Calculated properties

Compound & Symmetry & System & Theory & Remark & Result \\
\hline
ordered Hf₀.₅Zr₀.₅NbSn & I4mm, #107 & - & PET-OMat-S (machine-learned potential) & - & elastic constant C44 32.83 GPa; Poisson's ratio (Hill average) 0.361 \\
Ba₃Pd₇In₂ & C2/m, #12 & point defect Tl_In, substitution level 1/6 & GGA-PBEsol & - & density of states within about 0.4 eV of the Fermi level 0.436 states/eV per atom \\
TiMoSe₃Te & P3m1, #156 & point defect Te_Ti (q = 0), 24 atoms/cell & r2SCAN+D3(BJ) & - & density of states within about 0.4 eV of the Fermi level 0.270 states/eV per atom \\
Nb3WMo4 & P4/mmm & Ti substituting for W, 1 in 4 & r²SCAN & - & density of states within about 0.4 eV of the Fermi level 0.629 states/eV per atom \\
BaFeSi3 & I4mm & neutral Si vacancy (5-fold site), 25-atom cell & HSE & - & density of states within about 0.4 eV of the Fermi level 0.327 states/eV per atom; spin polarisation near the Fermi level -24.24 %; net spin moment of the cell 11.52 μB; largest spin moment on one atom 2.607 μB \\
PbSrHfS₄ & Cmmm, #65 & - & GGA-PBEsol & doubtful & hole mass (harmonic mean over directions) 0.947 m_e \\
AgCuSb & P4/nmm, #129 & point defect Si_Sb, substitution level 1/8 & PET-MAD-S 1.6 (machine-learned potential) & - & substitution energy 0.48 eV \\
MgHf₂In₃ & Cmmm, #65 & (100) surface plane, 4.2-Å-thick slab & r²SCAN & - & mean distance to the nearest neighbour 2.961 Å; distance between the film's outermost nuclei 2.357 Å; shortest distance between two atoms 2.810 Å \\
MgPd₆Ag₅ & Cmmm, #65 & (010) surface plane, 12.0-Å-thick slab & HSE & - & computed band gap 0.00 eV \\
Rh₂Pt₅ & C2/m, #12 & (100) surface plane, 8.6-Å-thick slab & vdW-DF3-opt2 & - & density of states within about 0.2 eV of the Fermi level 1.834 states/eV per atom \\
LaRh₂NiB & P2/m, #10 & - & SOGGA & - & density of states within about 0.4 eV of the Fermi level 0.236 states/eV per atom \\
Y₈PtSe₃S₄ & R-3m, #166 & point defect Vac_Y (q = 0) (next to 3 S and 3 Se), relative to the pure elements, supercell of 64 atoms & r2SCAN+SOC & doubtful: it includes the strain energy of another functional's geometry & formation energy 1.35 eV \\
Ag2Zn3Ga2 & C2/m & (001) surface, 19.6 Å film & AM05 & - & density of states within about 0.2 eV of the Fermi level 0.304 states/eV per atom \\
Ti2GeN & P63/mmc & W substituting for Ti, 1 in 16 & r²SCAN & - & lattice constant a 3.040 Å; lattice constant c 12.76 Å; mean distance from the doped site to its 3 nearest neighbours 2.154 Å; change in volume per atom 0.156 % \\
LaYZn₂In₂ & P-3m1, #164 & (11-20) surface plane, 7.0-Å-thick slab & GGA-PBEsol & - & surface energy 1.23 J/m² \\
tetragonal antiperovskite Cr₃NAs & - & (100) surface plane, 10.5-Å-thick slab & r2SCAN+rVV10 & doubtful: the cells may be in different spin or electronic states, so their differences needn't come from the stated change & work function 3.24 eV \\
beta-YF3-type GdF₃ & - & (010) surface plane, 10.4-Å-thick slab & HSEsol & - & electron affinity 1.55 eV \\
W₂RuCuAl₄ & Pmm2, #25 & point defect Vac_Cu (q = 0), relative to the pure elements, supercell of 32 atoms & WC & doubtful: it includes the strain energy of another functional's geometry & formation energy 1.33 eV \\
HgTe & F-43m & Sb substituting for Hg, 25% Sb & WC+SOC & - & reflectance at 589 nm 34.25 %; refractive index at 589 nm 2.926; extinction coefficient at 193 nm 1.726 \\
Mg₂Sc₂Ir₄B & I4/mmm, #139 & point defect C_B, substitution level 1/4 & SOGGA11 & - & density of states within about 0.4 eV of the Fermi level 0.293 states/eV per atom \\
ScSi2NbO8 & I-4 & Bi substituting for Si (site 2 of 2), 1 in 4 & mTASK & - & net spin moment of the cell 1 μB; largest spin moment on one atom 0.192 μB \\
Nb₆VPt & I4/mmm, #139 & - & GGA-PBEsol & - & density of states within about 0.2 eV of the Fermi level 0.875 states/eV per atom; shear modulus (Hill average) 59.62 GPa; Young's modulus (Hill average) 162.8 GPa; elastic constant C11 273.0 GPa; elastic constant C12 178.0 GPa; elastic constant C13 153.2 GPa \\
In₃Se₄ & C2/m, #12 & - & r²SCAN & - & volume 26.4 Å³ per atom \\
CaCu₂Si & R-3m, #166 & (10-10) surface plane, 3.5-Å-thick slab & SCAN+rVV10 & doubtful: it includes the strain energy of another functional's geometry & surface energy 1.46 J/m² \\
Sr₂AlNbO₆ & I4/m, #87 & point defect Vac_O (q = 0) (site 1 of 2), relative to the pure elements, supercell of 40 atoms & r²SCAN & doubtful & formation energy 6.98 eV \\
Zr₄AgZn & P4/mmm, #123 & - & HSE & - & computed band gap 0.00 eV \\
Au6AgIn3 & P21/m & neutral Ag-on-In antisite (next to 7 Au and 1 In), 40-atom cell & BEEF-vdW & - & density of states within about 0.4 eV of the Fermi level 0.313 states/eV per atom \\
Pd₄Ni₅ & I4/mmm, #139 & - & HSE & - & computed band gap 0.00 eV \\
Co₂AlSi₂ & P-3m1, #164 & point defect As_Co, doped with 5.56% arsenic & HSE12s & - & density of states within about 0.4 eV of the Fermi level 0.141 states/eV per atom \\
Ti2C & - & (100) film, about 10 Å thick, with Zr for the outermost Ti & rMS-RPBEl & - & work function 3.37 eV \\
CdS & Cm & In substituting for Cd (site 6 of 6), 1 in 18 & HSE & doubtful: the k-mesh, or the interpolation on it, may be too coarse & substitution energy 1.17 eV \\
Mo₃Si₅C₈ & R3m, #160 & - & TPSS & - & density of states within about 0.4 eV of the Fermi level 0.359 states/eV per atom \\